Within DFT-r2SCAN, a Ce atom occupying a Ti lattice site (Ce_Ti) in L12 TiPt₃ (1/8 substitution) is found to have a substitution energy of 0.30 eV. Within DFT-HSE06, a Be atom occupying a Li lattice site (Be_Li) (site 2 of 2) in hexagonal LiO (space group P6₃/mmc, no. 194) (1/16 substitution) is found to have a substitution energy of -1.06 eV. Within PET-OMAD-S (machine-learned potential), a Se atom occupying an As lattice site (Se_As) (site 2 of 2) in In₄P₂AsSb (space group Cm, no. 8) (1/6 substitution) is found to have a substitution energy of -0.40 eV. Within DFT-PBEsol, a H atom occupying a N lattice site (H_N) in CrNbCN (space group P4/mmm, no. 123) (1/8 substitution) is found to have a substitution energy of 0.96 eV. A N atom occupying an O lattice site (N_O) (next to 4 Mg and 2 Zn) in MgZnO₂ (space group P2/m, no. 10) (1/16 substitution) was studied in DFT-r2SCAN, where its substitution energy equals 5.49 eV. A Cu atom occupying a Ti lattice site (Cu_Ti) in Ti₂Rh (space group I4/mmm, no. 139) (1/18 substitution) was studied in DFT-HSE06, where its substitution energy equals 1.79 eV. A Pb atom occupying a Ti lattice site (Pb_Ti) (11-fold site) in Ti₂Sn (space group P6₃/mmc, no. 194) (1/24 substitution) was studied in DFT-r2SCAN, where its substitution energy equals 3.00 eV. Ta substituting for Nb in NbMnFeAl (space group F-43m) (1 in 8) was studied in DFT-PBEsol, where its substitution energy equals -0.20 eV. Within rVV10, a Cl atom occupying a S lattice site (Cl_S) (site 1 of 2) in In₈TeS₂Se₅ (space group P3m1, no. 156) (1/6 substitution) is found to have a substitution energy of 0.28 eV. Within DFT-r2SCAN, Cd substituting for Ga (next to 1 As and 3 P) in Ga3P2As (space group P63mc) (1 in 24) is found to have a substitution energy of 1.42 eV. Within DFT (LDA), an As atom occupying a Te lattice site (As_Te) in Cu₃VS₃Te (space group R3m, no. 160) (1/4 substitution) (remark: doubtful: it includes the strain energy of another functional's geometry) is found to have a substitution energy of 1.04 eV. Within DFT-HSE06, Ni substituting for Ir (next to 6 Gd and 3 In) in GdIrIn (space group P31m) (1 in 9) (remark: doubtful: it includes the strain energy of another functional's geometry) is found to have a substitution energy of 0.78 eV.